First-principles data

* amorphous In-Ga-Zn-O (In:Ga:Zn = 2:1:2), O atom (neighbours Ga at 1.84 Å (which has 4 O), Zn at 1.99 Å (3 O), In at 2.14 Å (5 O); 2.62 Å from the defect) at an O vacancy with one H 2.3 Å away (charge -1; as H on metal; the missing O was bonded to 2 In and 1 Zn; the metals nearest to the vacant site are In at 1.6 Å, In at 1.8 Å, Zn at 2.3 Å, Zn at 2.8 Å and Zn at 3.3 Å): r²SCAN (remark: such values missed their lab check; a learned potential made the glass; metals trap two of the electrons, and in HSE06 such forms are almost never as stable as charge +1) ¹⁷O NMR quadrupolar coupling parameter C_Q 4.71 MHz, electric-field-gradient (EFG) asymmetry η 0.78
* amorphous In2O3, O atom (bonded to 3 In at 2.12 to 2.23 Å), quenched, defect-free, sample ID 7: HSE06 on r2SCAN geometries (remark: such values missed their lab check; a learned potential made the glass) ¹⁷O NMR quadrupolar coupling parameter C_Q 2.99 MHz
* a-InGaO (In:Ga = 1:1), O atom (bonded to 2 In and 1 Ga at 1.82 to 2.11 Å), quenched, defect-free, sample ID 7: HSE06 on r2SCAN geometries (remark: such values missed their lab check; a learned potential made the glass) ¹⁷O NMR quadrupolar coupling parameter C_Q 5.93 MHz
* amorphous In-Ga-Zn-O (In:Ga:Zn = 3:1:1), O atom (bonded to 1 In and 2 Ga; 3.69 Å from the defect) at interstitial H (charge +1; as a hydroxyl; nearest metals Zn at 2.4 Å, Zn at 2.4 Å, In at 2.7 Å, In at 2.9 Å and Ga at 3.0 Å): HSE06 on r2SCAN geometries (remark: such values missed their lab check; a learned potential made the glass) ¹⁷O NMR quadrupolar coupling parameter C_Q 5.80 MHz
* a-GaZnO (Ga:Zn = 1:1), O atom (neighbours Ga at 1.84 Å (which has 3 O), Ga at 1.87 Å (4 O), Zn at 2.09 Å (4 O); 2.07 Å from the defect) at an O vacancy holding one H (charge +1; as H on metal; the missing O was bonded to 2 Ga and 1 Zn; nearest metals Ga at 1.5 Å, Ga at 2.1 Å, Zn at 2.3 Å, Ga at 3.3 Å and Ga at 3.4 Å): r²SCAN (remark: such values missed their lab check; a learned potential made the glass) ¹⁷O NMR quadrupolar coupling parameter C_Q 6.19 MHz, electric-field-gradient (EFG) asymmetry η 0.14
* amorphous In-Ga-Zn-O (In:Ga:Zn = 1:2:1), O atom (bonded to 1 In and 2 Ga; 3.20 Å from the defect) at an O vacancy (charge +2; the missing O was bonded to 1 In, 1 Ga and 1 Zn; nearest metals Zn at 2.5 Å, In at 2.8 Å, Ga at 2.9 Å, Ga at 3.2 Å and Zn at 3.3 Å): r²SCAN (remark: such values missed their lab check; a learned potential made the glass) ¹⁷O NMR quadrupolar coupling parameter C_Q 6.32 MHz, electric-field-gradient (EFG) asymmetry η 0.26
* a-InZnO (In:Zn = 1:5), O atom (bonded to 4 Zn; 3.48 Å from the defect) at an O vacancy (charge 0; the missing O was bonded to 4 Zn; nearest metals Zn at 1.6 Å, Zn at 1.8 Å, Zn at 1.8 Å, Zn at 2.2 Å and Zn at 2.7 Å): HSE06 on r2SCAN geometries (remark: such values missed their lab check; a learned potential made the glass; it may ionize in a larger cell) ¹⁷O NMR quadrupolar coupling parameter C_Q 2.92 MHz
* amorphous In-Zn oxide (In:Zn = 1:3), O atom (bonded to 1 In and 3 Zn; 3.04 Å from the defect) at interstitial H (charge -1; as H on metal; nearest metals Zn at 1.6 Å, In at 1.9 Å, Zn at 2.4 Å, Zn at 3.1 Å and Zn at 3.4 Å): r²SCAN (remark: such values missed their lab check; a learned potential made the glass; usually not the lowest form at this charge) ¹⁷O NMR quadrupolar coupling parameter C_Q -3.65 MHz, electric-field-gradient (EFG) asymmetry η 0.38
* amorphous In-Zn oxide (In:Zn = 1:2), O atom (neighbours Zn at 1.96 Å (which has 4 O), In at 2.06 Å (5 O), In at 2.09 Å (6 O); 2.58 Å from the defect) at an O vacancy with two H 4.3 Å away (charge 0; as two H on metals; the missing O was bonded to 4 In; the metals nearest to the vacant site are In at 2.2 Å, In at 2.7 Å, In at 2.7 Å, In at 2.9 Å and Zn at 3.0 Å): LAK on r2SCAN geometries (remark: such values missed their lab check; a learned potential made the glass; includes a lasting rearrangement of the glass; the sign means little, as η is near 1) ¹⁷O NMR quadrupolar coupling parameter C_Q 3.43 MHz, electric-field-gradient (EFG) asymmetry η 0.84
* a-InGaZnO4 (cooling rate 3 K/ps), O atom (bonded to 1 In, 1 Ga and 2 Zn; 3.66 Å from the defect) at interstitial H (charge +1; as a hydroxyl; nearest metals In at 2.6 Å, In at 2.6 Å, In at 2.6 Å, Zn at 2.7 Å and Zn at 3.0 Å): LAK on r2SCAN geometries (remark: such values missed their lab check; a learned potential made the glass) ¹⁷O NMR quadrupolar coupling parameter C_Q 2.84 MHz
* amorphous In-Ga-Zn-O (In:Ga:Zn = 2:3:1), O atom (bonded to 1 In, 1 Ga and 1 Zn; 3.14 Å from the defect) at an O vacancy with one H 2.6 Å away (charge -1; as H on metal; the missing O was bonded to 3 In; the metals nearest to the vacant site are In at 1.5 Å, In at 2.0 Å, In at 2.3 Å, Ga at 3.1 Å and Zn at 3.2 Å): HSE06 on r2SCAN geometries (remark: such values missed their lab check; a learned potential made the glass; metals trap two of the electrons, and in HSE06 such forms are almost never as stable as charge +1) ¹⁷O NMR quadrupolar coupling parameter C_Q 3.44 MHz
* a-GaZnO (Ga:Zn = 2:1), O atom (bonded to 3 Ga; 3.06 Å from the defect) at an O vacancy (charge 0; the missing O was bonded to 2 Ga and 1 Zn; nearest metals Ga at 1.5 Å, Ga at 1.7 Å, Zn at 2.6 Å, Zn at 3.2 Å and Ga at 3.6 Å): r²SCAN (remark: such values missed their lab check; a learned potential made the glass) ¹⁷O NMR quadrupolar coupling parameter C_Q 5.96 MHz, electric-field-gradient (EFG) asymmetry η 0.16